[LDA] tetragonal (P42/nmc) ZrO2 with Gd on 12.5% of the cation sites and compensating vacancies on 3.12% of the O sites, clamped to the polar phase's (001) plane at -2% biaxial strain, in its own lowest orientation, one quasi-random Zr28Gd4O62 cell (remark: the same calculation in r2SCAN+rVV10 missed its lab check): relative energy ΔE (vs. monoclinic film) = -75.0 meV per formula unit